Computed values

Formula & Space group & System & Method & Result \\
\hline
Y2Sc2AlInN6 & P2/m & -4.5% biaxial strain in the (001) plane & B3LYP & calculated minimum direct energy gap 2.189 eV \\
monoclinic ordered Sn$_{0.5}$Si$_{0.5}$O$_2$ & No. 5 & - & LDA & E$_f$ -2.19 eV per atom \\